Simulation summary

compound; functional; remark; result
LaRu/a-HfO2 interface; r²SCAN; "a learned potential made the glass; this method failed a lab check: effective work function on HfO₂"; effective work function 3.28 eV
IrSn/a-ZrO2 interface; r²SCAN; "a learned potential made the glass; this method failed a lab check: effective work function on HfO₂"; effective work function 4.33 eV
La3Ir/a-ZrO2 interface; r²SCAN; "a learned potential made the glass; this method failed a lab check: effective work function on HfO₂"; effective work function 3.58 eV
BaSi on amorphous HfSiO4; r²SCAN; "a learned potential made the glass; this method failed a lab check: effective work function on HfO₂"; effective work function 3.65 eV
Ir3Ti/a-HfO2 interface; r²SCAN; "a learned potential made the glass; this method failed a lab check: effective work function on HfO₂"; effective work function 4.42 eV
CoLa/a-HfO2 interface; r²SCAN; "a learned potential made the glass; this method failed a lab check: effective work function on HfO₂"; effective work function 3.31 eV
CoHf on amorphous HfSiO4; r²SCAN; "a learned potential made the glass; this method failed a lab check: effective work function on HfO₂"; effective work function 3.86 eV
Ca on amorphous SiO2; r²SCAN; a learned potential made the glass; "effective work function 3.02 eV; work function of the parted electrode 2.77 eV"
PtW/a-ZrO2 interface; r²SCAN; "a learned potential made the glass; this method failed a lab check: effective work function on HfO₂"; effective work function 4.41 eV
Pt3Ta/a-HfO2 interface; r²SCAN; "a learned potential made the glass; this method failed a lab check: effective work function on HfO₂"; effective work function 4.53 eV
CrIr/a-HfSiO4 interface; r²SCAN; "a learned potential made the glass; this method failed a lab check: effective work function on HfO₂"; effective work function 4.70 eV
PtTl on amorphous HfO2; r²SCAN; "a learned potential made the glass; this method failed a lab check: effective work function on HfO₂"; effective work function 4.24 eV
Sc3Ir/a-Al2O3 interface; r²SCAN; "a learned potential made the glass; this method failed a lab check: effective work function on HfO₂"; effective work function 3.42 eV
Pt3Hf/a-HfO2 interface; r²SCAN; "a learned potential made the glass; this method failed a lab check: effective work function on HfO₂"; effective work function 4.51 eV